Relaxed structures from a DFT study of a Si vacancy near the interface of SiO2 on 4H-SiC(11-20)

They can include metastable forms and reference structures, such as a clean host or a free molecule. Learned potentials proposed many of the starting structures, and made any amorphous part.

A periodic cell (C80H4O57Si105, charge +1, net moment 1 μB), relaxed in HSE06:
246
Lattice="10.6618 0 0 0 10.0772 0 0.455 0.5969 26.1351" pbc="T T T"
Si 2.798 0.151 0.639
C 2.827 2.075 0.609
C 8.102 2.114 0.561
C 6.415 9.518 0.64
Si 8.116 0.21 0.741
C 4.549 7.075 0.688
Si 6.34 7.619 0.704
Si 1.024 2.634 0.786
Si 6.331 2.726 0.806
C 0.937 4.53 0.817
Si 4.574 5.187 0.764
Si 9.924 5.351 0.825
C 10.047 7.22 0.77
C 1.076 9.511 0.769
C 6.339 4.595 0.884
Si 1.173 7.668 0.914
Si 5.445 0.147 2.181
Si 0.124 0.17 2.238
Si 3.696 2.665 2.206
Si 9.019 2.727 2.158
C 3.671 9.615 2.218
C 5.459 2.035 2.292
C 0.118 2.054 2.281
C 3.687 4.55 2.284
C 9.029 4.618 2.309
Si 1.915 5.16 2.319
C 7.27 7.106 2.277
Si 3.717 7.712 2.27
Si 9.047 7.771 2.259
C 9.012 9.656 2.256
Si 7.252 5.222 2.373
C 1.983 7.031 2.401
C 8.126 2.087 3.739
Si 2.796 0.167 3.76
Si 8.121 0.197 3.771
C 2.79 2.059 3.762
Si 1.01 2.678 3.808
Si 6.346 2.683 3.81
Si 4.575 5.197 3.822
Si 9.915 5.211 3.834
C 4.609 7.097 3.806
C 9.917 7.112 3.813
Si 1.038 7.719 3.843
Si 6.37 7.733 3.804
C 1.025 9.607 3.781
C 6.351 9.614 3.753
C 1.023 4.56 3.853
C 6.346 4.575 3.898
Si 0.126 0.17 5.311
Si 5.45 0.175 5.289
C 0.116 2.056 5.335
C 5.454 2.064 5.339
Si 3.676 2.685 5.309
Si 9.009 2.689 5.297
C 9.013 4.575 5.347
Si 3.702 7.724 5.326
Si 9.021 7.741 5.325
C 3.683 9.61 5.31
C 9.007 9.624 5.311
C 3.705 4.576 5.372
Si 1.905 5.199 5.377
Si 7.254 5.197 5.43
C 1.918 7.096 5.38
C 7.26 7.1 5.384
Si 2.782 0.17 6.838
Si 8.122 0.185 6.833
C 2.773 2.063 6.839
C 8.115 2.058 6.837
C 6.346 9.636 6.846
Si 0.994 2.688 6.868
Si 6.347 2.673 6.876
C 0.967 4.577 6.901
Si 4.625 5.194 6.912
Si 9.829 5.198 6.893
C 4.613 7.095 6.879
C 9.864 7.101 6.877
Si 1.012 7.729 6.885
Si 6.346 7.786 6.853
C 1.003 9.614 6.856
C 6.452 4.578 7.057
C 5.437 2.057 8.392
C 10.762 2.07 8.405
Si 3.66 2.682 8.372
Si 8.979 2.676 8.383
C 3.668 4.57 8.388
C 8.796 4.579 8.391
C 7.234 4.748 8.397
Si 1.892 5.204 8.403
C 1.911 7.1 8.398
Si 3.682 7.731 8.373
Si 9.031 7.789 8.389
C 3.671 9.613 8.373
C 8.994 9.637 8.379
Si 5.437 10.26 8.373
Si 10.784 10.258 8.388
C 6.457 4.572 9.738
C 2.766 2.059 9.893
C 8.11 2.056 9.922
Si 0.991 2.691 9.944
Si 6.342 2.671 9.913
C 0.977 4.579 9.913
Si 4.632 5.192 9.863
Si 9.839 5.198 9.889
C 4.628 7.092 9.852
C 9.879 7.1 9.895
Si 1.019 7.733 9.914
Si 6.368 7.781 9.882
C 0.997 9.62 9.921
C 6.344 9.636 9.895
Si 2.776 10.246 9.909
Si 8.119 10.26 9.922
Si 3.662 2.683 11.412
C 3.717 4.567 11.405
C 9.03 4.574 11.437
Si 1.925 5.208 11.437
Si 7.269 5.197 11.364
C 1.931 7.103 11.425
C 7.289 7.101 11.361
Si 3.714 7.713 11.402
Si 9.052 7.742 11.447
C 3.676 9.601 11.431
C 9.003 9.622 11.441
Si 5.432 10.259 11.441
C 5.438 2.071 11.456
C 10.764 2.08 11.501
Si 8.996 2.688 11.456
Si 10.777 10.261 11.467
C 2.733 2.037 12.887
C 6.379 4.576 12.926
Si 9.958 5.23 12.939
C 4.651 7.036 12.862
Si 6.378 7.742 12.906
C 8.079 2.047 12.978
Si 1.016 2.725 13.047
Si 6.329 2.692 13.008
C 1.092 4.623 13.013
Si 4.599 5.158 12.964
C 9.962 7.113 12.968
Si 1.083 7.745 12.991
C 1 9.62 12.987
C 6.303 9.629 12.954
Si 2.764 10.234 12.972
Si 8.081 10.23 12.975
Si 3.571 2.598 14.41
Si 8.978 2.733 14.424
C 9.04 4.612 14.436
Si 7.292 5.303 14.423
C 7.267 7.162 14.442
Si 3.864 7.685 14.369
C 8.99 9.558 14.445
C 5.359 2.047 14.536
C 2.083 7.209 14.506
Si 9.026 7.703 14.493
C 3.716 9.527 14.463
Si 10.699 10.22 14.493
C 10.724 2.042 14.574
C 3.731 4.499 14.551
Si 1.999 5.329 14.566
Si 5.445 10.224 14.552
H 8.5 9.927 15.353
H 2.874 2.087 15.606
O 4.771 7.264 15.692
O 5.463 2.686 15.836
O 6.434 4.996 15.771
O 0.958 5.06 15.78
O 9.699 6.924 15.81
O 0.567 9.463 15.833
O 3.065 9.475 15.769
O 6.21 9.464 15.79
O 8.459 2.348 15.943
Si 10.015 5.318 15.878
Si 6.304 7.82 15.938
Si 1.79 8.409 15.946
O 0.335 2.44 15.957
Si 4.994 4.279 15.958
Si 9.69 2.817 16.922
O 9.602 4.437 17.179
O 1.666 7.622 17.336
O 4.391 4.61 17.399
O 6.948 7.491 17.39
O 9.7 2.094 18.325
Si 1.702 7.814 18.942
Si 7.151 8.105 18.898
Si 4.542 4.306 18.975
O 8.581 8.871 18.972
O 5.832 9.012 19.123
O 3.26 8.104 19.233
O 3.94 2.867 19.293
O 0.584 8.919 19.325
O 6.098 4.326 19.374
O 3.791 10.486 19.631
O 3.74 5.386 19.838
O 1.383 6.49 19.825
Si 9.324 2.136 19.894
Si 4.401 9.041 19.864
Si 9.805 9.221 19.995
O 7.777 2.489 20.119
O 7.192 7.063 20.122
Si 3.31 1.769 20.263
O 1.712 1.96 20.285
O 9.664 0.677 20.436
Si 6.878 3.708 20.649
O 10.185 3.214 20.726
Si 2.466 5.725 20.767
Si 1.003 2.988 21.309
O 7.734 4.878 21.337
O 1.777 4.401 21.363
O 9.716 8.445 21.401
O 4.587 8.662 21.422
Si 7.171 6.364 21.58
O 3.729 1.821 21.819
O 5.843 3.23 21.769
O 3.017 6.619 22.005
O 5.655 6.38 22.16
Si 4.401 7.377 22.385
Si 5.011 2.224 22.69
O 8.1 7.027 22.723
O 1.015 2.344 22.804
Si 8.982 8.371 22.828
O 5.891 0.934 23.04
O 7.988 9.59 23.173
O 4.387 7.88 23.922
Si 7.186 0.667 23.963
O 8.072 2.026 23.987
O 10.12 8.281 23.988
O 4.543 2.931 24.056
O 10.036 3.775 24.095
Si 0.859 3.149 24.189
O 2.223 4.036 24.388
O 7.586 4.558 24.503
Si 8.644 3.304 24.791
Si 3.643 3.673 25.148
Si 3.958 8.339 25.395
Si 10.298 8.973 25.427
O 6.481 10.464 25.427
O 7.457 7.403 25.527
O 3.87 9.975 25.512
O 4.324 5.09 25.585
Si 7.773 5.784 25.57
O 0.967 9.942 25.564
O 9.151 10.107 25.566
O 0.768 2.453 25.656
O 9.38 5.635 25.734
O 2.474 7.734 25.74
H 6.009 2.892 25.778
H 1.913 5.53 26.081

A periodic cell (C80H4O57Si105, net moment 2 μB), relaxed in HSE06:
246
Lattice="10.6618 0 0 0 10.0772 0 0.455 0.5969 26.1351" pbc="T T T"
Si 2.795 0.143 0.647
C 2.824 2.069 0.614
C 8.102 2.111 0.577
C 6.41 9.516 0.645
C 4.545 7.069 0.685
Si 6.338 7.614 0.704
Si 8.113 0.203 0.756
Si 1.02 2.625 0.799
Si 6.329 2.721 0.824
C 0.928 4.52 0.832
Si 4.568 5.182 0.774
C 10.044 7.211 0.779
C 1.073 9.504 0.775
C 6.332 4.589 0.9
Si 9.919 5.342 0.87
Si 1.17 7.66 0.921
Si 5.443 0.143 2.193
Si 0.121 0.159 2.249
Si 3.694 2.659 2.217
Si 9.018 2.721 2.186
C 3.668 9.608 2.218
C 0.116 2.043 2.289
C 5.458 2.031 2.305
C 3.682 4.543 2.288
Si 1.906 5.151 2.336
C 7.265 7.102 2.262
Si 3.713 7.704 2.274
Si 9.041 7.761 2.273
C 9.009 9.648 2.264
C 9.024 4.611 2.362
Si 7.248 5.219 2.392
C 1.979 7.021 2.402
Si 2.794 0.158 3.766
Si 8.122 0.187 3.789
C 2.789 2.049 3.764
C 8.131 2.082 3.758
Si 1.007 2.665 3.822
Si 6.351 2.68 3.83
Si 4.578 5.192 3.827
C 4.608 7.092 3.797
C 9.91 7.099 3.819
Si 1.028 7.706 3.849
Si 6.374 7.727 3.797
C 1.022 9.595 3.783
C 6.35 9.614 3.754
C 1.009 4.546 3.864
C 6.353 4.569 3.912
Si 9.908 5.202 3.908
Si 0.123 0.15 5.322
Si 5.46 0.164 5.313
C 0.119 2.04 5.345
Si 3.683 2.675 5.312
Si 9.011 2.681 5.331
C 3.684 4.562 5.348
C 7.251 7.101 5.334
Si 3.685 7.717 5.319
Si 9.02 7.715 5.344
C 3.683 9.607 5.303
C 9.008 9.605 5.317
C 5.468 2.075 5.362
Si 1.905 5.187 5.373
C 1.913 7.08 5.366
C 9.018 4.565 5.479
Si 7.253 5.218 5.452
C 2.791 2.044 6.837
C 8.106 2.029 6.839
C 4.561 7.093 6.843
C 6.34 9.581 6.848
Si 2.786 10.231 6.84
Si 8.107 10.215 6.846
Si 1.019 2.658 6.873
Si 6.359 2.722 6.907
C 1.031 4.542 6.906
Si 4.57 5.209 6.879
C 9.905 7.078 6.873
Si 1.016 7.704 6.88
Si 6.333 7.689 6.856
C 1.012 9.588 6.852
C 6.388 4.661 7.056
Si 9.929 5.176 7.068
Si 9.039 2.629 8.347
C 5.447 2.049 8.387
C 10.802 2.008 8.402
Si 3.675 2.675 8.368
C 3.688 4.561 8.387
Si 1.936 5.19 8.402
C 6.821 5.347 8.388
C 7.16 6.889 8.378
C 1.918 7.086 8.399
Si 8.978 7.645 8.385
Si 3.683 7.723 8.372
C 3.675 9.607 8.372
C 8.976 9.558 8.374
Si 5.45 10.235 8.37
Si 10.774 10.195 8.386
C 6.396 4.669 9.728
Si 9.965 5.232 9.748
C 2.785 2.05 9.889
C 8.115 2.06 9.883
Si 1.015 2.672 9.933
Si 6.358 2.733 9.868
C 1.047 4.557 9.914
Si 4.579 5.215 9.891
C 4.57 7.099 9.891
C 9.924 7.112 9.906
Si 1.03 7.724 9.92
Si 6.343 7.701 9.893
C 1.01 9.607 9.923
C 6.341 9.595 9.889
Si 2.783 10.239 9.904
Si 8.109 10.233 9.893
C 9.04 4.583 11.298
Si 7.272 5.234 11.333
C 5.459 2.095 11.423
Si 3.673 2.684 11.404
Si 9.004 2.696 11.402
C 3.704 4.563 11.427
Si 1.936 5.207 11.443
C 1.929 7.1 11.441
C 7.283 7.119 11.409
Si 3.697 7.72 11.412
Si 9.05 7.744 11.428
C 3.679 9.611 11.436
C 9.004 9.628 11.425
Si 5.445 10.263 11.415
C 10.77 2.078 11.486
Si 10.778 10.257 11.452
C 2.737 2.039 12.881
C 8.088 2.06 12.94
C 6.392 4.585 12.907
Si 9.957 5.238 12.864
C 4.652 7.044 12.872
Si 6.383 7.752 12.915
C 6.304 9.645 12.949
Si 8.084 10.239 12.949
Si 1.018 2.726 13.03
Si 6.338 2.703 12.982
C 1.083 4.623 13.002
Si 4.608 5.167 12.957
C 9.955 7.117 12.957
Si 1.074 7.747 12.984
C 1 9.623 12.983
Si 2.766 10.238 12.966
Si 3.576 2.602 14.396
Si 8.98 2.741 14.382
C 9.041 4.619 14.378
Si 7.292 5.312 14.4
Si 3.863 7.69 14.371
C 8.988 9.566 14.427
C 5.366 2.055 14.519
C 3.733 4.505 14.544
C 2.079 7.214 14.504
C 7.262 7.172 14.457
Si 9.021 7.708 14.475
C 3.716 9.533 14.461
Si 5.448 10.233 14.539
Si 10.697 10.224 14.479
C 10.722 2.045 14.557
Si 1.997 5.333 14.55
H 8.493 9.934 15.333
H 2.885 2.092 15.597
O 4.766 7.275 15.703
O 5.466 2.69 15.825
O 6.442 4.994 15.756
O 0.958 5.058 15.768
Si 10.015 5.322 15.829
O 9.703 6.928 15.791
O 0.561 9.471 15.828
O 3.06 9.484 15.769
O 6.207 9.476 15.789
O 0.324 2.441 15.947
O 8.447 2.361 15.903
Si 5 4.282 15.941
Si 6.301 7.832 15.936
Si 1.785 8.417 15.933
Si 9.67 2.83 16.888
O 9.579 4.45 17.131
O 1.664 7.636 17.331
O 4.405 4.606 17.393
O 6.94 7.507 17.397
O 9.665 2.124 18.304
Si 1.706 7.82 18.932
Si 7.151 8.117 18.898
Si 4.549 4.306 18.966
O 8.584 8.879 18.98
O 5.838 9.032 19.139
O 3.267 8.102 19.231
O 3.95 2.867 19.296
O 0.592 8.925 19.329
O 6.102 4.329 19.378
O 3.776 10.486 19.632
O 3.741 5.384 19.828
O 1.387 6.496 19.816
Si 9.321 2.154 19.878
Si 4.4 9.047 19.865
Si 9.812 9.233 19.995
O 7.775 2.492 20.138
O 7.19 7.068 20.119
Si 3.311 1.775 20.266
O 1.715 1.972 20.287
O 9.679 0.696 20.413
O 10.188 3.23 20.706
Si 6.876 3.714 20.659
Si 2.47 5.73 20.757
Si 0.999 3 21.307
O 7.734 4.887 21.34
O 1.777 4.411 21.359
O 9.726 8.473 21.409
O 4.581 8.671 21.425
Si 7.171 6.374 21.578
O 3.735 1.82 21.821
O 5.836 3.244 21.776
O 3.02 6.622 21.996
O 5.656 6.391 22.158
Si 4.399 7.384 22.387
Si 5.012 2.229 22.698
O 8.106 7.04 22.711
O 1.004 2.36 22.801
Si 8.986 8.383 22.834
O 5.902 0.946 23.04
O 7.99 9.601 23.174
O 4.378 7.882 23.922
Si 7.192 0.676 23.974
O 8.081 2.033 23.998
O 10.117 8.281 23.995
O 4.538 2.929 24.062
O 10.035 3.785 24.108
Si 0.857 3.156 24.197
O 2.224 4.036 24.389
O 7.59 4.561 24.514
Si 8.648 3.308 24.816
Si 3.64 3.669 25.161
Si 3.951 8.334 25.403
Si 10.292 8.965 25.442
O 6.479 10.468 25.429
O 7.451 7.394 25.521
O 3.864 9.971 25.512
O 4.324 5.087 25.588
Si 7.767 5.778 25.594
O 0.958 9.937 25.57
O 9.143 10.101 25.573
O 0.77 2.45 25.657
O 2.466 7.73 25.739
H 6.011 2.89 25.791
O 9.369 5.613 25.783
H 1.894 5.526 26.093

A periodic cell (C80H4O57Si105, charge -1, net moment 3 μB), relaxed in HSE06:
246
Lattice="10.6618 0 0 0 10.0772 0 0.455 0.5969 26.1351" pbc="T T T"
C 8.103 2.115 0.542
Si 2.799 0.151 0.639
C 2.825 2.075 0.597
C 6.414 9.52 0.622
Si 8.116 0.21 0.735
Si 4.571 5.187 0.742
C 4.549 7.076 0.668
Si 6.342 7.62 0.679
Si 1.023 2.636 0.786
Si 6.329 2.727 0.789
C 0.934 4.531 0.792
C 6.335 4.596 0.834
Si 9.921 5.351 0.807
C 10.049 7.221 0.752
C 1.077 9.514 0.761
Si 1.173 7.67 0.907
Si 5.448 0.147 2.175
Si 0.125 0.17 2.238
Si 3.697 2.666 2.202
Si 9.018 2.729 2.158
C 7.271 7.107 2.227
Si 9.046 7.771 2.249
C 3.673 9.615 2.204
C 9.014 9.658 2.24
C 5.46 2.035 2.268
C 0.117 2.054 2.271
C 3.684 4.55 2.253
C 9.027 4.62 2.28
Si 1.912 5.159 2.305
Si 7.25 5.224 2.325
Si 3.719 7.711 2.264
C 1.984 7.03 2.382
C 2.791 2.058 3.746
C 8.132 2.087 3.729
C 6.356 9.612 3.727
Si 2.799 0.166 3.76
Si 8.125 0.195 3.773
Si 1.01 2.679 3.807
Si 6.349 2.685 3.799
C 1.012 4.56 3.823
C 6.354 4.574 3.815
Si 4.583 5.196 3.799
Si 9.909 5.212 3.82
C 4.614 7.097 3.78
C 9.915 7.114 3.789
Si 1.034 7.718 3.836
Si 6.381 7.729 3.776
C 1.026 9.608 3.77
Si 0.131 0.168 5.318
Si 5.461 0.166 5.289
C 5.459 2.05 5.315
C 0.126 2.057 5.331
Si 3.688 2.686 5.301
Si 9.013 2.695 5.307
C 3.679 4.575 5.318
C 9.02 4.579 5.333
Si 1.914 5.201 5.344
C 1.923 7.097 5.349
C 7.256 7.104 5.308
Si 3.699 7.72 5.317
Si 9.022 7.732 5.327
C 3.686 9.609 5.293
C 9.013 9.623 5.303
Si 7.249 5.211 5.365
Si 2.799 0.167 6.84
Si 8.124 0.167 6.848
C 2.794 2.06 6.834
C 8.123 2.059 6.839
C 6.281 4.526 6.754
C 4.58 7.099 6.842
C 9.92 7.106 6.85
Si 6.359 7.709 6.847
C 1.023 9.612 6.85
C 6.346 9.615 6.823
Si 1.016 2.689 6.871
Si 6.352 2.692 6.87
C 1.028 4.576 6.866
Si 4.586 5.207 6.871
Si 9.899 5.213 6.867
Si 1.029 7.723 6.872
C 5.456 2.053 8.394
C 10.791 2.056 8.406
Si 3.685 2.686 8.376
Si 9.001 2.696 8.386
C 9.165 4.527 8.394
C 3.681 4.572 8.392
Si 1.911 5.203 8.407
C 1.919 7.101 8.4
C 7.253 7.25 8.376
Si 3.696 7.722 8.376
Si 9.024 7.71 8.387
C 3.683 9.61 8.376
C 9.024 9.617 8.379
Si 5.463 10.239 8.376
Si 10.793 10.248 8.39
C 2.786 2.057 9.902
C 8.117 2.056 9.922
Si 1.012 2.693 9.945
Si 6.347 2.689 9.926
Si 4.591 5.205 9.912
Si 9.904 5.212 9.921
C 4.586 7.095 9.899
C 9.928 7.104 9.924
Si 1.031 7.726 9.931
Si 6.367 7.704 9.908
C 1.015 9.618 9.931
C 6.341 9.614 9.923
Si 2.791 10.242 9.913
Si 8.119 10.241 9.91
C 1.033 4.579 9.953
C 6.284 4.521 10.061
Si 3.67 2.683 11.428
Si 7.264 5.21 11.447
C 7.283 7.103 11.445
Si 3.704 7.709 11.421
Si 9.049 7.734 11.45
C 9.007 9.62 11.449
Si 5.44 10.249 11.45
C 5.439 2.055 11.484
C 10.769 2.08 11.508
Si 8.998 2.692 11.451
C 3.688 4.564 11.463
C 9.036 4.578 11.459
Si 1.93 5.208 11.477
C 1.93 7.103 11.461
C 3.675 9.599 11.453
Si 10.78 10.259 11.465
C 2.73 2.035 12.908
C 4.652 7.035 12.894
Si 6.386 7.737 12.944
C 8.081 2.047 12.989
Si 6.326 2.69 13.025
C 6.383 4.572 13.03
Si 4.603 5.157 12.992
Si 9.947 5.231 12.962
C 9.954 7.113 12.998
Si 1.072 7.745 13.002
C 0.997 9.621 13.003
C 6.304 9.627 12.984
Si 2.764 10.233 12.979
Si 8.082 10.227 12.974
Si 1.013 2.724 13.053
C 1.077 4.622 13.052
Si 3.568 2.598 14.423
Si 8.973 2.734 14.43
Si 3.86 7.685 14.384
C 9.036 4.614 14.476
Si 7.282 5.303 14.496
C 2.077 7.211 14.526
C 7.261 7.164 14.5
Si 9.021 7.703 14.514
C 3.714 9.527 14.477
C 8.986 9.559 14.458
Si 10.693 10.22 14.497
C 5.355 2.045 14.557
C 10.718 2.041 14.585
C 3.724 4.501 14.582
Si 1.992 5.329 14.588
Si 5.444 10.225 14.563
H 8.491 9.937 15.359
H 2.881 2.091 15.627
O 4.756 7.276 15.728
O 0.964 5.07 15.823
O 9.699 6.928 15.844
O 3.055 9.487 15.786
O 6.195 9.475 15.825
O 5.481 2.699 15.852
O 6.43 5.021 15.867
Si 10.019 5.322 15.899
Si 1.784 8.417 15.943
O 0.559 9.47 15.852
O 8.457 2.348 15.96
O 0.336 2.441 15.973
Si 4.991 4.283 15.972
Si 6.291 7.83 15.958
Si 9.691 2.822 16.924
O 9.611 4.437 17.209
O 1.665 7.637 17.346
O 4.359 4.594 17.417
O 6.925 7.512 17.427
O 9.693 2.093 18.333
Si 1.716 7.812 18.941
Si 7.149 8.133 18.913
Si 4.544 4.285 18.978
O 8.59 8.885 18.987
O 3.287 8.058 19.239
O 5.842 9.062 19.161
O 4 2.822 19.302
O 0.609 8.926 19.349
O 6.102 4.339 19.373
O 3.711 10.449 19.635
O 1.385 6.49 19.828
Si 9.32 2.138 19.896
O 3.724 5.331 19.868
Si 4.395 9.036 19.869
Si 9.82 9.227 20.003
O 7.772 2.487 20.134
O 7.186 7.088 20.137
Si 3.307 1.759 20.264
O 1.718 2.008 20.274
O 9.677 0.684 20.448
Si 6.873 3.714 20.65
O 10.174 3.22 20.732
Si 2.457 5.723 20.779
Si 0.991 3.001 21.319
O 7.731 4.887 21.331
O 1.741 4.425 21.397
O 9.728 8.442 21.402
O 4.582 8.666 21.428
Si 7.17 6.372 21.585
O 3.736 1.796 21.816
O 5.825 3.244 21.76
O 3.018 6.624 22.006
O 5.654 6.384 22.163
Si 4.4 7.382 22.393
Si 5.014 2.222 22.687
O 8.109 7.029 22.719
O 1.013 2.33 22.799
Si 8.99 8.374 22.83
O 5.915 0.943 23.015
O 7.993 9.595 23.149
O 4.387 7.89 23.919
Si 7.204 0.675 23.955
O 8.091 2.033 23.96
O 4.538 2.921 24.047
O 10.129 8.291 23.98
O 10.045 3.776 24.077
Si 0.863 3.145 24.187
O 2.23 4.025 24.361
O 7.601 4.562 24.462
Si 8.652 3.308 24.786
Si 3.642 3.667 25.147
Si 3.956 8.346 25.399
Si 10.299 8.979 25.428
O 6.485 10.475 25.404
Si 7.77 5.789 25.537
O 7.446 7.408 25.482
O 3.869 9.983 25.498
O 9.143 10.11 25.545
O 0.769 2.454 25.648
O 4.32 5.093 25.554
O 0.96 9.955 25.554
O 9.378 5.646 25.705
O 2.468 7.745 25.719
H 6.018 2.892 25.752
H 1.915 5.527 26.058

A periodic cell (C80H4O57Si105, charge -1, net moment 1 μB), relaxed in HSE06:
246
Lattice="10.6618 0 0 0 10.0772 0 0.455 0.5969 26.1351" pbc="T T T"
C 8.104 2.117 0.539
Si 2.8 0.153 0.636
C 2.826 2.077 0.595
C 6.415 9.522 0.619
Si 8.117 0.211 0.732
Si 4.572 5.189 0.739
C 4.55 7.078 0.666
C 10.05 7.223 0.749
Si 6.344 7.622 0.676
Si 1.024 2.638 0.784
Si 6.33 2.729 0.786
C 0.936 4.533 0.789
C 6.336 4.598 0.83
Si 9.922 5.353 0.804
C 1.078 9.516 0.758
Si 1.174 7.672 0.905
Si 5.449 0.149 2.172
Si 0.127 0.172 2.236
Si 3.698 2.668 2.2
Si 9.02 2.731 2.155
C 7.273 7.109 2.224
Si 9.047 7.772 2.247
C 3.674 9.617 2.201
C 9.015 9.66 2.237
C 5.462 2.037 2.266
C 0.119 2.056 2.269
C 3.686 4.552 2.25
C 9.028 4.621 2.276
Si 1.913 5.161 2.302
Si 7.252 5.226 2.322
Si 3.721 7.713 2.262
C 1.985 7.033 2.38
C 2.792 2.06 3.744
C 8.133 2.088 3.726
C 6.357 9.615 3.724
Si 2.8 0.168 3.758
Si 8.126 0.196 3.77
Si 1.012 2.681 3.805
Si 6.351 2.688 3.796
C 1.014 4.562 3.82
C 6.357 4.576 3.811
Si 4.586 5.198 3.797
Si 9.91 5.213 3.818
C 4.615 7.099 3.778
C 9.917 7.116 3.786
Si 1.036 7.72 3.833
Si 6.383 7.731 3.775
C 1.027 9.61 3.767
Si 0.131 0.169 5.316
Si 5.463 0.168 5.287
C 0.127 2.059 5.329
C 5.461 2.053 5.314
Si 3.689 2.689 5.299
Si 9.014 2.697 5.304
C 3.682 4.577 5.317
C 9.022 4.58 5.33
Si 1.916 5.203 5.342
C 1.924 7.099 5.347
C 7.258 7.105 5.305
Si 3.701 7.722 5.315
Si 9.023 7.733 5.325
C 3.688 9.611 5.291
C 9.014 9.624 5.301
Si 7.25 5.214 5.363
Si 2.799 0.168 6.837
Si 8.124 0.168 6.846
C 2.795 2.062 6.833
C 8.125 2.06 6.837
C 6.286 4.532 6.755
C 4.582 7.102 6.84
C 9.922 7.107 6.847
C 1.024 9.614 6.848
C 6.346 9.615 6.82
Si 1.017 2.692 6.868
Si 6.356 2.697 6.867
C 1.029 4.578 6.862
Si 4.59 5.212 6.868
Si 9.897 5.214 6.867
Si 1.028 7.725 6.87
Si 6.368 7.705 6.853
C 5.457 2.053 8.393
C 10.791 2.058 8.404
Si 3.684 2.685 8.374
Si 9 2.703 8.38
C 9.156 4.534 8.389
C 3.682 4.572 8.39
Si 1.909 5.204 8.403
C 1.92 7.102 8.399
C 7.256 7.222 8.369
Si 3.697 7.721 8.372
Si 9.014 7.705 8.381
C 3.684 9.61 8.374
C 9.026 9.617 8.377
Si 5.464 10.236 8.372
Si 10.791 10.249 8.388
C 2.785 2.056 9.902
C 8.117 2.056 9.92
Si 1.01 2.693 9.943
Si 6.342 2.662 9.933
Si 4.569 5.207 9.916
Si 9.9 5.214 9.913
C 4.587 7.093 9.897
C 9.927 7.105 9.921
Si 1.029 7.726 9.928
Si 6.374 7.697 9.894
C 1.015 9.618 9.93
C 6.341 9.61 9.921
Si 2.791 10.241 9.911
Si 8.121 10.237 9.905
C 1.031 4.579 9.952
C 6.249 4.491 10.121
Si 3.666 2.678 11.429
C 7.283 7.1 11.442
Si 3.704 7.707 11.419
Si 9.05 7.733 11.446
C 9.006 9.619 11.448
Si 5.439 10.239 11.449
C 5.434 2.047 11.49
C 10.768 2.079 11.508
Si 8.997 2.69 11.45
C 3.682 4.56 11.469
C 9.035 4.576 11.457
Si 1.923 5.208 11.478
Si 7.268 5.211 11.469
C 1.929 7.101 11.46
C 3.674 9.596 11.452
Si 10.779 10.257 11.463
C 2.728 2.032 12.91
C 4.651 7.032 12.894
Si 6.386 7.734 12.943
C 8.079 2.044 12.989
Si 6.325 2.684 13.029
C 6.378 4.567 13.038
Si 4.599 5.155 12.996
Si 9.946 5.229 12.962
C 9.953 7.112 12.998
Si 1.071 7.743 13.002
C 0.996 9.619 13.003
C 6.304 9.622 12.984
Si 2.763 10.229 12.979
Si 8.081 10.224 12.973
Si 1.01 2.722 13.054
C 1.074 4.62 13.053
Si 3.566 2.595 14.425
Si 8.972 2.731 14.43
Si 3.859 7.682 14.384
C 9.034 4.611 14.476
Si 7.282 5.301 14.502
C 2.076 7.208 14.526
C 7.26 7.16 14.499
Si 9.02 7.701 14.514
C 3.713 9.524 14.477
C 8.984 9.556 14.457
Si 10.692 10.217 14.497
C 5.353 2.042 14.56
C 10.715 2.038 14.586
C 3.722 4.498 14.585
Si 1.99 5.327 14.589
Si 5.443 10.221 14.564
H 8.489 9.934 15.359
H 2.878 2.088 15.629
O 4.756 7.273 15.728
O 0.962 5.067 15.824
O 9.697 6.925 15.844
O 3.054 9.484 15.785
O 6.194 9.471 15.825
O 5.479 2.696 15.854
O 6.429 5.018 15.871
Si 10.017 5.319 15.899
Si 1.782 8.414 15.943
O 0.557 9.467 15.852
O 8.454 2.345 15.959
O 0.333 2.438 15.974
Si 4.989 4.281 15.975
Si 6.291 7.827 15.958
Si 9.686 2.819 16.924
O 9.607 4.435 17.209
O 1.663 7.634 17.345
O 4.356 4.594 17.419
O 6.928 7.507 17.425
O 9.686 2.091 18.333
Si 1.714 7.812 18.941
Si 7.152 8.128 18.911
Si 4.543 4.29 18.98
O 8.59 8.883 18.985
O 3.283 8.066 19.238
O 5.844 9.054 19.159
O 3.983 2.835 19.308
O 0.607 8.926 19.347
O 6.102 4.333 19.372
O 3.728 10.457 19.629
O 1.386 6.491 19.828
Si 9.319 2.137 19.898
O 3.732 5.347 19.865
Si 4.397 9.038 19.867
Si 9.82 9.226 20.003
O 7.771 2.484 20.141
O 7.191 7.082 20.134
Si 3.306 1.758 20.266
O 1.715 1.991 20.277
O 9.676 0.682 20.448
O 10.176 3.219 20.729
Si 6.871 3.711 20.652
Si 2.46 5.724 20.777
Si 0.993 2.996 21.316
O 7.73 4.884 21.333
O 1.752 4.416 21.385
O 9.729 8.439 21.4
O 4.58 8.668 21.427
Si 7.171 6.371 21.584
O 3.735 1.792 21.818
O 5.819 3.246 21.76
O 3.017 6.623 22.006
O 5.654 6.386 22.159
Si 4.4 7.383 22.391
Si 5.013 2.22 22.688
O 8.109 7.028 22.718
O 1.014 2.332 22.797
Si 8.99 8.374 22.828
O 5.917 0.944 23.012
O 7.995 9.596 23.146
O 4.388 7.892 23.917
Si 7.206 0.676 23.953
O 8.092 2.035 23.957
O 4.538 2.92 24.047
O 10.13 8.291 23.977
O 10.046 3.778 24.074
Si 0.864 3.147 24.185
O 2.232 4.027 24.358
O 7.602 4.564 24.458
Si 8.653 3.31 24.783
Si 3.643 3.669 25.146
Si 3.957 8.348 25.397
Si 10.3 8.98 25.426
O 6.486 10.477 25.401
Si 7.771 5.791 25.533
O 7.447 7.41 25.479
O 3.87 9.985 25.495
O 9.144 10.111 25.541
O 0.771 2.456 25.646
O 4.321 5.095 25.551
O 0.961 9.958 25.551
H 6.02 2.893 25.749
O 9.38 5.648 25.701
O 2.469 7.747 25.716
H 1.916 5.529 26.055
